First-principles data

gaseous Cr(OAc)3, name: tris(acetato)chromium by PBE0-D3(BJ)//ωB97X-D3(BJ) (remark: not checked against measurements) => IP_vert 9.41 eV, AIE 8.72 eV, electron affinity E(optimized neutral) − E(optimized anion) 1.39 eV, anion vertical detachment energy 3.24 eV